Calculated properties

Compound; Case; Theory; Remark; Energy change on moving the solute from a substitutional site in bulk Si to the segregation site [eV]
Cu substituting for Si at the Σ7 (321)[-111] symmetric tilt grain boundary in diamond-cubic Si; substituting on the most open Si site, charge 0, one solute atom per 1.66 nm²; r2SCAN meta-GGA; not checked against measurements; -0.69